Simulation summary

disordered RuO2 layer on Ru(0001), with 3.8 OH per nm² (a model of ruthenium's native oxide), reaction C2H3O2* + H2O → AcOH + OH* at a full inhibitor layer of acetic acid (bound by AcOH + OH* → C2H3O2* + H2O; 3.8 per nm²), 1.57 nm² cell by r²SCAN+rVV10 (remark: this method missed its lab check on layers' densities and losses; one patch of a glass that a learned potential made) → reaction energy including product desorption, relative to the separated reactants, with the surface annealed 0.77 eV
β-Si3N4(0001) with 6.0 OH and 6.0 NH per nm², carrying the product of O-H* + RuCp2 → O-Ru(C5H5)* + CpH, reaction Ru(C5H5)* + H2 → RuH(C5H5)* + H* (with that H on an atom that held the fragment), 1.50 nm² of surface per supercell by optB88-vdW//r²SCAN+rVV10 (remark: not checked against measurements; the slab has a lower form) → ΔE, separated reactants → adsorbed products, annealed surface 0.01 eV
a-SiO$_2$ (4.1 OH/nm²), (cyclopentadienyl)tris(dimethylamido)zirconium adsorbed on a full inhibitor layer of (dimethylamino)trimethylsilane (bound by SiMe3(NMe2) + H* → SiC3H9* + C2H7N; 2.8 per nm²), less one molecule per cell,, 1.45 nm² of surface per supercell by rev-vdW-DF2//r²SCAN+rVV10 (remark: not checked against measurements; one patch of a glass that a learned potential made; the slab has a lower form) → non-dissociative adsorption energy (negative if bound) -0.70 eV
bare Ru(0001), reaction C7H15F3NSi* → CH2* + C6H13F3NSi* at a full inhibitor layer of (dimethylamino)dimethyl(3,3,3-trifluoropropyl)silane (bound by SiMe2(C2H4CF3)(NMe2) → SiC7H15NF3* + ½ H2; 1.9 per nm²), 1.57 nm² cell by r²SCAN+rVV10 (remark: this method missed its lab check on layers' densities and losses) → reaction barrier 0.17 eV
bare Cu(100) slab, reaction Ru(tmm)(CO)3 → Ru(tmm)(CO)2* + CO* (Ru(tmm)(CO)3 = tricarbonyl(trimethylenemethane)ruthenium), 1.01 nm² of surface per supercell by RPBE//r²SCAN+rVV10 (remark: not checked against measurements) → ΔE, separated reactants → adsorbed products, annealed surface 0.32 eV
bare W(110) slab, bis(acetylacetonato)dioxomolybdenum adsorbed on a full inhibitor layer of acetic acid (bound by AcOH → C2H3O2* + ½ H2; 7.4 per nm²), surface cell area 1.48 nm², p = 10 Pa by transition-state theory on optB88-vdW//r²SCAN+rVV10 (remark: not checked against measurements; with estimated vibrations) → log₁₀ of the equilibrium fractional surface coverage of the undissociated molecule at 250 °C, reactions excluded -5.8
pristine TiN(100), reaction RuCpEt(CO)2 → Ru(C5H5)(CO)2* + Et* (RuCpEt(CO)2 = dicarbonyl(cyclopentadienyl)(ethyl)ruthenium) at a full inhibitor layer of bis(dimethylamino)dimethylsilane (bound by SiMe2(NMe2)2 → SiC4H12N* + C2H6N*; 1.1 per nm²), less one molecule per cell,, 1.78 nm² of surface per supercell by optB88-vdW//r²SCAN+rVV10 (remark: not checked against measurements) → reaction energy before product desorption, relative to the separated reactants -1.87 eV
Si0.5Ge0.5(100)-(2×1), with one H on each dimer atom, reaction Ge-H* + MoOCl4 → Ge-MoOCl3* + HCl, 1.22 nm² cell by HSE06-D3(BJ)//r²SCAN+rVV10 (remark: not checked against measurements; its electronic state is in doubt; one random arrangement of the alloy) → reaction energy before product desorption, relative to the separated reactants -0.86 eV, overall energy change of reaction from isolated reactants to isolated products -0.63 eV, energy cost of desorbing the volatile by-product 0.23 eV
a-HfO$_2$ (6.7 OH/nm²), reaction [C6H4N3]* + Hf(NMe2)4 → NMe2* + [C6H4N3]Hf(NMe2)3* (Hf(NMe2)4 = tetrakis(dimethylamido)hafnium) at a full inhibitor layer of benzotriazole (bound by benzotriazole + OH* → C6H4N3* + H2O; 4.2 per nm²), surface cell area 1.19 nm², p = 10 Pa by transition-state theory on optB88-vdW//r²SCAN+rVV10 (remark: not checked against measurements; from a constrained structure, not a true saddle; one patch of a glass that a learned potential made; with estimated vibrations) → decadic logarithm of the rate coefficient in s⁻¹ for reaction out of the adsorbed state at 250 °C -16.1
(2×1)-reconstructed Si(100) with each dimer capped by one OH and one H (OH groups all on the same side of the row), reaction Si-H* + Ru(tmm)(CO)3 → Si-Ru(CO)3(tmm·H)* (Ru(tmm)(CO)3 = tricarbonyl(trimethylenemethane)ruthenium) at a full inhibitor layer of (dimethylamino)trimethylsilane (bound by SiMe3(NMe2) + H* → SiC3H9* + C2H7N; 3.4 per nm²), surface cell area 1.18 nm², p = 10 Pa by transition-state theory on HSE06-D3(BJ)//r²SCAN+rVV10 (remark: not checked against measurements; a surface atom is drawn up, over an unknown barrier; an electron may have moved between the precursor and the surface; from a constrained structure, not a true saddle; its electronic state is in doubt; other bonds change too; the final products' energy is unknown; with estimated vibrations) → log10 of the net rate per site in s⁻¹ at 150 °C, for this reaction in the absence of competing ones -75.2, log10 of the net rate per site in s⁻¹ at 250 °C, for this reaction in the absence of competing ones -61.0, log10 of the net rate per site in s⁻¹ at 350 °C, for this reaction in the absence of competing ones -51.4
Al$_2$O$_3$ (amorphous, 7.2 surface F per nm²), reaction [C6H6N]H* + Hf(NMe2)4 → [C6H6N]Hf(NMe2)3* + HNMe2 (Hf(NMe2)4 = tetrakis(dimethylamido)hafnium) at a full inhibitor layer of aniline (bound by aniline → aniline*; 0.9 per nm²), 1.11 nm² of surface per supercell by optB88-vdW//r²SCAN+rVV10 (remark: not checked against measurements; an unconfirmed saddle; one patch of a glass that a learned potential made; the slab has a lower form) → apparent barrier (transition state vs. separated reactants) -1.20 eV, surface reaction barrier starting from the adsorbed state 0.48 eV
uncovered TiN(100) vs. amorphous Si$_3$N$_4$ functionalized with NH$_2$ at 4.3/nm² and NH at 4.3/nm², initial uptake of dicarbonyl(cyclopentadienyl)(ethyl)ruthenium with no inhibitor, precursor pressure at the surface 10 Pa by transition-state theory on r²SCAN+rVV10 (no better than guessing on published processes) (remark: this method missed its lab check on sticking probabilities; first steps on ideal surfaces, not a film's selectivity; one patch of a glass that a learned potential made; the limits are for a further step that takes 1 s or no time; the slab has a lower form; this approach missed its lab check on selectivity; uptake on TiN(100) may be too high) → lower limit of log10(uptake rate on TiN(100) / uptake rate on Si$_3$N$_4$) at 250 °C 10.4, lower limit of log10(uptake rate on TiN(100) / uptake rate on Si$_3$N$_4$) at 350 °C 8.4, upper end of the estimated range of log10 of the TiN(100)-to-Si$_3$N$_4$ uptake rate ratio at 250 °C 11.8, upper end of the estimated range of log10 of the TiN(100)-to-Si$_3$N$_4$ uptake rate ratio at 350 °C 12.1